{"formula": "Ti-Mo-Ni compound TiMoNi4", "sg": "F-43m, #216", "case": "neutral Mo-on-Ti antisite (MoTi), 24-atom host supercell", "xc": "PBEsol", "remark": "doubtful", "total spin magnetic moment of the cell [μB]": 2.929}